rev-vdW-DF2 gives solid Ru(C5H5)(CO)2Cl (molecular crystal, space group P21/c, 4 formula units per primitive cell) a mean Ru–Cl bond distance of 2.422 angstrom, a mean Ru–C bond distance of 2.144 angstrom, a shortest intermolecular chlorine–hydrogen contact distance of 2.59 angstrom, a shortest intermolecular oxygen–hydrogen contact distance of 2.40 angstrom, a shortest intermolecular oxygen–carbon contact distance of 3.12 angstrom and a shortest intermolecular ruthenium–carbon contact distance of 4.38 angstrom.